Calculated properties

Task: estimate the r²SCAN result for K3AlO3 [C2/m].
Answer: second-order elastic constant C46 8.4 GPa

Q: What does r²SCAN give for tetragonal InZn2Sr3 [P4/mmm, no. 123]?
A: The second-order elastic constant C11 is 45.8 GPa, the second-order elastic constant C12 is 18.2 GPa, the second-order elastic constant C13 is 21.8 GPa, the second-order elastic constant C33 is 46.7 GPa, the second-order elastic constant C44 is 25.4 GPa and the second-order elastic constant C66 is 24.8 GPa.

Q: What does r²SCAN give for rhombohedral BaRhB2O6 [R-3, no. 148]?
A: The second-order elastic constant C11 is 229 GPa, the second-order elastic constant C12 is 81.5 GPa, the second-order elastic constant C13 is 87.7 GPa, the second-order elastic constant C33 is 113 GPa, the second-order elastic constant C44 is 31.2 GPa and the second-order elastic constant C14 is 19.5 GPa.

Task: estimate the r²SCAN result for orthorhombic Sn3NiBa2 [Fmmm, no. 69].
Answer: second-order elastic constant C44 20.3 GPa, second-order elastic constant C55 26.0 GPa and second-order elastic constant C66 20.4 GPa

Task: estimate the r²SCAN result for orthorhombic CuPd3Ca3 [Cmcm, no. 63].
Answer: second-order elastic constant C44 31.1 GPa, second-order elastic constant C55 27.1 GPa and second-order elastic constant C66 25.0 GPa

Task: estimate the r²SCAN result for orthorhombic IrCo [Pmma, no. 51].
Answer: second-order elastic constant C11 522 GPa, second-order elastic constant C12 182 GPa, second-order elastic constant C13 183 GPa, second-order elastic constant C22 458 GPa, second-order elastic constant C23 180 GPa and second-order elastic constant C33 411 GPa

Q: What does r2SCAN+U give for Zn3MnF8 [Cm]?
A: The second-order elastic constant C46 is -0.7 GPa.

Q: What does r²SCAN give for monoclinic La2SbO5F [P21/c, no. 14]?
A: The second-order elastic constant C11 is 222 GPa, the second-order elastic constant C12 is 103 GPa, the second-order elastic constant C13 is 89.4 GPa, the second-order elastic constant C22 is 211 GPa, the second-order elastic constant C23 is 110 GPa and the second-order elastic constant C33 is 276 GPa.

Q: What does r²SCAN give for trigonal CaPdP2O8 [P-3, no. 147]?
A: The second-order elastic constant C15 is -4.5 GPa.

Q: What does r²SCAN give for CaGeO3 [C2/c]?
A: The second-order elastic constant C46 is -1.5 GPa.

Q: What does r²SCAN give for tetragonal Fe2Sb [P4/nmm, no. 129]?
A: The second-order elastic constant C11 is 157 GPa, the second-order elastic constant C12 is 44.9 GPa, the second-order elastic constant C13 is 68.3 GPa, the second-order elastic constant C33 is 166 GPa, the second-order elastic constant C44 is 39.8 GPa and the second-order elastic constant C66 is 52.9 GPa.

Q: What does r²SCAN give for hexagonal Ga6Pd4Ba [P-6m2, no. 187]?
A: The second-order elastic constant C11 is 145 GPa, the second-order elastic constant C12 is 74.4 GPa, the second-order elastic constant C13 is 82.1 GPa, the second-order elastic constant C33 is 149 GPa and the second-order elastic constant C44 is 40.4 GPa.